Simulation summary

crystal	functional	remark	bond strength (BDE, 0 K) [eV]
the gas-phase dissociation SiH2Ph → SiHPh + H	CCSD(T)//ωB97X-D3(BJ)	not checked against measurements	2.76